1. CaGeSb2 in P4/mmm: DFT-PBEsol calculated density 6.08 g/cm³, N(EF) 0.58 per eV per atom
2. PdAl₂ in #225: DFT-r2SCAN cell volume per atom 17.1 Å³ per atom
3. PoCl₄ in #141: DFT-r2SCAN ΔEf -0.77 eV atom⁻¹
4. HgIn in #166: anisotropic Eliashberg theory in r2SCAN anisotropic Eliashberg Tc (r2SCAN) 4.3 K [expt.: superconducting temperature = 3.8 K]
5. HgZn₂S₃ in #36: DFT-HSE06 calculated minimum direct band gap 2.17 eV, calculated SOC-corrected band gap 2.16 eV, calculated density 5.44 g/cm³, energy above the convex hull of competing phases 6 meV per atom
6. BaHF in #129: r2SCAN+rVV10 calculated density 5.07 g/cm³, energy above the convex hull of competing phases 50 meV per atom, energy of cohesion 4.21 eV atom⁻¹
7. Li₃MnCuAs₂ in #25: DFT-r2SCAN largest principal effective mass of holes 3.39 m0, energy separation between the highest and second-highest valence bands at the VBM k-point 0.16 eV, closest approach in energy of the next band to the lowest conduction band in the vicinity of the CBM 0.06 eV, closest approach in energy of the top valence band to the next lower band around the VBM 0.09 eV, splitting between the spin-up and spin-down conduction band minima 0.00 eV, absolute VBM offset between spin channels 0.00 eV
8. Cs₂LaIO₆ in #225: DFT-HSE06 ΔEf -1.58 eV atom⁻¹
9. HfZr₃Os₄ in #139: DFT-r2SCAN calculated band gap 0.00 eV
10. RbRh₂TaO₆ in #148: DFT-r2SCAN magnetic moment 0.00 Bohr magnetons per atom
11. ScMo2B6 in C2/m: DFT-PBEsol calculated density 6.32 g/cm³, N(EF) 0.36 per eV per atom
12. TlSbSe₂ in #166: DFT-r2SCAN magnetic moment 0.00 Bohr magnetons per atom
13. Cd₅Te₄Cl₂ in #5: r2SCAN+rVV10, averaged at 300 K mean hole effective mass mh* 0.77 m0
14. Be₂B₂O₅ in #121: DFT-r2SCAN calculated density 2.27 g/cm³, energy above the convex hull of competing phases 103 meV per atom, energy of cohesion 6.45 eV atom⁻¹
15. Li₉Y in #123: DFT-r2SCAN magnetic moment 0.00 Bohr magnetons per atom
16. BaLaAl₂O₆ in #123: DFT-r2SCAN maximum local magnetic moment 0.19 μB, Js 0.10 T, absolute value of the spin polarization at EF 99 %, min(E_non-FM) − EFM 5 meV per magnetic atom
17. RbBrF in #166: r2SCAN+rVV10 cell volume per atom 31.1 Å³ per atom
18. Sr₂CaPbO₄ in #42: DFT-HSE06 calculated minimum direct band gap 3.35 eV
19. BiI₂Cl in #71: r2SCAN+D4, averaged at 300 K mean hole effective mass mh* 1.39 m0
20. SrZn2Ga2 in I4/mmm: DFT-r2SCAN flat-surface absorptance averaged over the solar spectrum 39 %, plasmonic figure of merit −ε′/ε″ at 800 nm 0.27, R at 800 nm 59 %, luminous transmittance in daylight (10 nm film) 24 %, 800 nm reflectivity contrast between light polarizations 22 points, intermediate principal plasma energy normalized to the largest 0.85
21. Mg2Al2Se5 in P-3m1: DFT-HSE06 magnetic moment 0.00 Bohr magnetons per atom
22. Mn₃NiH in #115: r2SCAN, from the Fermi surface direction-averaged plasma frequency 3.24 eV
23. Sc₂Te₃ in #70: DFT-HSE06 calculated band gap 0.69 eV
24. CsPaO3 in Pm-3m: DD-r2SCANH with spin-orbit coupling calculated band gap 4.77 eV
25. Sr₂SnN in #63: rev-vdW-DF2 magnetic moment 0.00 Bohr magnetons per atom
26. Sr(HF)₂(HF₂)F in #1: DFT-r2SCAN cell volume per atom 11.6 Å³ per atom
27. PbClF in #216: DFT-r2SCAN ΔEf -1.80 eV atom⁻¹ [expt.: PbClF (P4/nmm): formation enthalpy = -1.847 eV/atom (298 K)]
28. BaAl₂ in #227: r2SCAN, from the optical spectrum conduction-electron plasma energy 4.88 eV
29. KGaH₂ in #63: DFT-r2SCAN magnetic moment 0.00 Bohr magnetons per atom
30. Ca2BiAlO6 in R-3: a calculation of effective masses (r2SCAN on HSE06's structure, without spin-orbit coupling) minimum eigenvalue of the hole effective-mass tensor 1.93 m0, largest principal effective mass of holes 2.75 m0, energy separation between the highest and second-highest valence bands at the VBM k-point 0.59 eV, closest approach in energy of the next band to the lowest conduction band in the vicinity of the CBM 3.78 eV, closest approach in energy of the top valence band to the next lower band around the VBM 0.19 eV
31. ZrSeS in #164, temperature: 300: r2SCAN+rVV10 vdW-corrected r2SCAN phonon thermal conductivity κph in the direction of best heat conduction at room temperature 12.6 W/mK, directionally averaged lattice thermal conductivity κl at room temperature for a monoisotopic composition (Peierls–Boltzmann equation, r2SCAN) 9.04 W/mK, relative weight of four-phonon processes in the scattering of heat-conducting phonons at room temperature (r2SCAN Boltzmann transport) 7 %, r2SCAN BTE mean free path Λ50 at 50% thermal conductivity accumulation at room temperature 63.1 nm
32. CoNiAs₂ in #58, NSP calculation: DFT-r2SCAN ΔEf -0.23 eV atom⁻¹